DFT results

the aqueous cleavage of the Si-Si bond of Si(AsH2)(SiH3)(OH)-SiH3 (a cluster model of silicon with arsenic) by HF, 3 further explicit waters, etchant at 1 mol/L, an alternative to the lowest path found, associative path | ωB97M-V/C-PCM//B3LYP-D4 (remark: this method missed its lab check) | Gibbs energy barrier at 25 °C (largest rise from the reactants or any minimum reached first) 110.1 kJ/mol
OH⁻ attack on a Ga(OH)2(H2O)-PH2 cluster representing GaP with Ga–P bond rupture in aqueous medium, 4 further explicit waters, etchant at 1 mol/L, an alternative to the lowest path found, hydrolysis | LC-ωPBE-D3(BJ)/SMD//B3LYP-D4 (remark: this method missed its lab check; the metal has fewer neighbors than in many solids, so may react far more easily than its film; the metal may hold too few waters; ωB97M-V's barriers on metals are below measured ones) | Gibbs energy barrier at 25 °C (largest rise from the reactants or any minimum reached first) 89.4 kJ/mol
OH⁻ attack on a Si(CH3)(OH)2-NHSiH3 cluster representing SiCN with Si–N bond rupture in aqueous medium, 3 further explicit waters, etchant at 1 mol/L, associative path | DLPNO-CCSD(T)/CBS//B3LYP-D4 plus ωB97M-V/SMD solvation (remark: this method missed its lab check; ωB97M-V's Si-N barriers are far below those from measured etch rates) | Gibbs energy barrier at 25 °C (largest rise from the reactants or any minimum reached first) 70.2 kJ/mol | log10 of the Eyring rate per bond in s⁻¹ (25 °C, 1 mol/L of etchant) 0.5
the aqueous cleavage of the B-O bond of [B(OH)2F-OSiH3]⁻ (a cluster model of borosilicate glass) by water, 3 further explicit waters, in pure water, dissociative path | ωB97M-V/SMD//B3LYP-D4 (remark: this method missed its lab check) | Gibbs energy barrier at 25 °C (largest rise from the reactants or any minimum reached first) 64.5 kJ/mol | log10 of the Eyring rate per bond in s⁻¹ (25 °C, in pure water) 1.5
aqueous InF2(H2O)-OIn(OH)2(H2O) + F⁻ reaction (In–O cleavage, In2O3 cluster model), 3 further explicit waters, etchant at 1 mol/L, a path on which the metal first binds the new group | ωB97M-V/C-PCM//B3LYP-D4 (remark: this method missed its lab check; the metal has fewer neighbors than in many solids, so may react far more easily than its film; the metal may hold too few waters; ωB97M-V's barriers on metals are below measured ones; forms with a further bridge, which can be much lower, were left out) | Gibbs energy barrier at 25 °C (largest rise from the reactants or any minimum reached first) 61.7 kJ/mol | log10 of the Eyring rate per bond in s⁻¹ (25 °C, 1 mol/L of etchant) 2.0
the aqueous cleavage of the Ge-N bond of Ge(OH)3-NHGeH3 (a cluster model of germanium oxynitride) by HF2⁻, 3 further explicit waters, etchant at 1 mol/L, associative path | ωB97M-V/SMD//B3LYP-D4 (remark: this method missed its lab check) | Gibbs energy barrier at 25 °C (largest rise from the reactants or any minimum reached first) 31.8 kJ/mol | log10 of the Eyring rate per bond in s⁻¹ (25 °C, 1 mol/L of etchant) 7.2
the aqueous cleavage of the Si-O bond of Si(OH)2F-OSi(OH)3 (a cluster model of SiO2) by water (helped by HF), 3 further explicit waters, etchant at 1 mol/L, an alternative to the lowest path found, associative path | r2SCAN-D4/SMD//B3LYP-D4 (remark: this method missed its lab check) | Gibbs energy barrier at 25 °C (largest rise from the reactants or any minimum reached first) 75.0 kJ/mol
the aqueous cleavage of the Ge-Si bond of Ge(SiH3)F2-SiH3 (a cluster model of SiGe) by F⁻, 3 further explicit waters, etchant at 1 mol/L, associative path | ωB97M-V/C-PCM//B3LYP-D4 (remark: this method missed its lab check; B3LYP-D4 and ωB97M-V disagree, so the saddle may be misplaced; ωB97M-V's barriers for Ge and SiGe are far above those from measured etch rates) | Gibbs energy barrier at 25 °C (largest rise from the reactants or any minimum reached first) 121.8 kJ/mol | log10 of the Eyring rate per bond in s⁻¹ (25 °C, 1 mol/L of etchant) -8.5
Si–O bond cleavage in Si(OH)3-OSi(OH)3 (a cluster model of SiO2) by H3PO4 together with H3O⁺ in aqueous solution, 3 further explicit waters, etchant at 1 mol/L, its parts already together, associative path | r2SCAN-D4/SMD//B3LYP-D4 (remark: this method missed its lab check) | Gibbs energy barrier at 25 °C (largest rise from the reactants or any minimum reached first) 50.8 kJ/mol | log10 of the Eyring rate per bond in s⁻¹ (25 °C, 1 mol/L of preassociated etchant) 3.9
aqueous-phase Si–N bond scission by F⁻/NH4⁺ in the SiN_x model cluster SiF3-N(SiH3)2, 3 further explicit waters, etchant at 1 mol/L, its parts already together, associative path | ωB97M-V/SMD//B3LYP-D4 (remark: this method missed its lab check; ωB97M-V's Si-N barriers are far below those from measured etch rates) | Gibbs energy barrier at 25 °C (largest rise from the reactants or any minimum reached first) 39.4 kJ/mol | log10 of the Eyring rate per bond in s⁻¹ (25 °C, 1 mol/L of preassociated etchant) 5.9
the aqueous cleavage of the Si-N bond of SiH3-NHSiH3 (a cluster model of hydrogen-rich nitride or polysilazane) by water, 3 further explicit waters, in pure water, an alternative to the lowest path found, associative path | DLPNO-CCSD(T)/CBS//B3LYP-D4 plus ωB97M-V/SMD solvation (remark: this method missed its lab check; ωB97M-V's Si-N barriers are far below those from measured etch rates) | Gibbs energy barrier at 25 °C (largest rise from the reactants or any minimum reached first) 116.5 kJ/mol
etch reaction of Si(OH)3-SiH3 with NH4⁺/F⁻ (silicon cluster model, Si-Si bond breaking, aqueous), 3 further explicit waters, etchant at 1 mol/L, its parts already together, associative path | ωB97M-V/C-PCM//B3LYP-D4 (remark: this method missed its lab check) | Gibbs energy barrier at 25 °C (largest rise from the reactants or any minimum reached first) 48.6 kJ/mol | log10 of the Eyring rate per bond in s⁻¹ (25 °C, 1 mol/L of preassociated etchant) 4.3
Si–O bond hydrolysis of Si(CH3)3-OSi(CH3)3 in water, 3 further explicit waters, in pure water, direct path with no adduct | ωB97M-V/SMD//B3LYP-D4 (remark: this method missed its lab check) | Gibbs energy barrier at 25 °C (largest rise from the reactants or any minimum reached first) 162.8 kJ/mol | log10 of the Eyring rate per bond in s⁻¹ (25 °C, in pure water) -15.7
the aqueous cleavage of the Si-N bond of Si(NHSiH3)F2-NHSiH3 (a cluster model of silicon nitride) by H3PO4, 3 further explicit waters, etchant at 1 mol/L, an alternative to the lowest path found, associative path | PBE0-D3(BJ)/SMD//B3LYP-D4 (remark: this method missed its lab check; ωB97M-V's Si-N barriers are far below those from measured etch rates) | Gibbs energy barrier at 25 °C (largest rise from the reactants or any minimum reached first) 35.8 kJ/mol
cleavage of the Ga–N bond by HCl in water for the Ga(OH)2(H2O)-NHGa(OH)2(H2O) cluster model of GaN, 3 further explicit waters, etchant at 1 mol/L, its parts already together, a path on which the metal first binds the new group | r2SCAN-D4/SMD//B3LYP-D4 (remark: this method missed its lab check; the metal has fewer neighbors than in many solids, so may react far more easily than its film; the metal may hold too few waters; ωB97M-V's barriers on metals are below measured ones; forms with a further bridge, which can be much lower, were left out) | Gibbs energy barrier at 25 °C (largest rise from the reactants or any minimum reached first) 54.2 kJ/mol | log10 of the Eyring rate per bond in s⁻¹ (25 °C, 1 mol/L of preassociated etchant) 3.3
the aqueous cleavage of the Zr-O bond of ZrF3-OZr(OH)3 (a cluster model of ZrO2) by HF with H3O⁺, 3 further explicit waters, etchant at 1 mol/L, its parts already together, a second alternative to the lowest path found, a path on which the metal first binds the new group | ωB97M-V/SMD//B3LYP-D4 (remark: this method missed its lab check; the metal has fewer neighbors than in many solids, so may react far more easily than its film; the metal may hold too few waters; ωB97M-V's barriers on metals are below measured ones; forms with a further bridge, which can be much lower, were left out) | Gibbs energy barrier at 25 °C (largest rise from the reactants or any minimum reached first) 65.3 kJ/mol
the aqueous cleavage of the B-N bond of B(OH)2-NHB(NH2)2 (a cluster model of boron nitride) by HF, 3 further explicit waters, etchant at 1 mol/L, associative path | ωB97M-V/C-PCM//B3LYP-D4 (remark: this method missed its lab check) | Gibbs energy barrier at 25 °C (largest rise from the reactants or any minimum reached first) 70.4 kJ/mol | log10 of the Eyring rate per bond in s⁻¹ (25 °C, 1 mol/L of etchant) 0.5
Ge-H bond oxidation by H2O2 in water (SiGe cluster model Ge(SiH3)2F-H), 3 further explicit waters, etchant at 1 mol/L, multistep oxidation | ωB97M-V/SMD//B3LYP-D4 (remark: this method missed its lab check; probably too high, as this functional overestimates saddles with a long O-O bond; ωB97M-V's barriers for Ge and SiGe are far above those from measured etch rates) | Gibbs energy barrier at 25 °C (largest rise from the reactants or any minimum reached first) 141.3 kJ/mol | log10 of the Eyring rate per bond in s⁻¹ (25 °C, 1 mol/L of etchant) -12.0 | log10 of the second-order Eyring rate constant per bond in L mol⁻¹ s⁻¹ (25 °C, dilute limit) -12.0
HfO2 etching in water (cluster Hf(OH)3-OHf(OH)3, Hf-O bond broken by 2 HF), 3 further explicit waters, etchant at 1 mol/L, its parts already together, a path on which the metal first binds the new group | ωB97M-V/C-PCM//B3LYP-D4 (remark: this method missed its lab check; the metal has fewer neighbors than in many solids, so may react far more easily than its film; the metal may hold too few waters; ωB97M-V's barriers on metals are below measured ones; forms with a further bridge, which can be much lower, were left out) | Gibbs energy barrier at 25 °C (largest rise from the reactants or any minimum reached first) 76.7 kJ/mol | log10 of the Eyring rate per bond in s⁻¹ (25 °C, 1 mol/L of preassociated etchant) -0.6
Ge(OH)3-NHGe(OH)3 + H2O2 reaction (aq, Ge–N cleavage, O–O retained, cluster model of oxidized Ge nitride surface), 3 further explicit waters, etchant at 1 mol/L, an alternative to the lowest path found, associative path | PBE0-D3(BJ)/SMD//B3LYP-D4 (remark: this method missed its lab check) | Gibbs energy barrier at 25 °C (largest rise from the reactants or any minimum reached first) 50.3 kJ/mol
Si(SiH3)3–Cl + HF reaction in water (Si–Cl cleavage, cluster model of Si following a halogen etch), 3 further explicit waters, etchant at 1 mol/L, associative path | DLPNO-CCSD(T)/CBS//B3LYP-D4 plus ωB97M-V/SMD solvation (remark: this method missed its lab check; rough, as its top isn't a saddle; a lower path may exist) | Gibbs energy barrier at 25 °C (largest rise from the reactants or any minimum reached first) 74.3 kJ/mol | log10 of the Eyring rate per bond in s⁻¹ (25 °C, 1 mol/L of etchant) -0.2
Si(NH2)3-N(SiH3)2 + NH3 reaction in water (Si–N bond breaking, silicon nitride cluster model), 3 further explicit waters, etchant at 1 mol/L, associative path | ωB97M-V/C-PCM//B3LYP-D4 (remark: this method missed its lab check; ωB97M-V's Si-N barriers are far below those from measured etch rates) | Gibbs energy barrier at 25 °C (largest rise from the reactants or any minimum reached first) 131.3 kJ/mol | log10 of the Eyring rate per bond in s⁻¹ (25 °C, 1 mol/L of etchant) -10.2
aqueous Si-N bond scission in Si(NH2)F2-N(SiH3)2 (a cluster representing silicon nitride) by HF in the presence of H3O⁺, 3 further explicit waters, etchant at 1 mol/L, its parts already together, an alternative to the lowest path found, associative path | r2SCAN-D4/SMD//B3LYP-D4 (remark: this method missed its lab check; ωB97M-V's Si-N barriers are far below those from measured etch rates) | Gibbs energy barrier at 25 °C (largest rise from the reactants or any minimum reached first) 30.2 kJ/mol
aqueous oxidation of the Si-Si bond of Si(OSiH3)2(SiH3)-SiH3 (a cluster model of silicon under its native oxide) by HO2⁻, 3 further explicit waters, etchant at 1 mol/L, multistep oxidation | LC-ωPBE-D3(BJ)/SMD//B3LYP-D4 (remark: this method missed its lab check; rough, as its top isn't a saddle) | Gibbs energy barrier at 25 °C (largest rise from the reactants or any minimum reached first) 35.1 kJ/mol | log10 of the Eyring rate per bond in s⁻¹ (25 °C, 1 mol/L of etchant) 6.6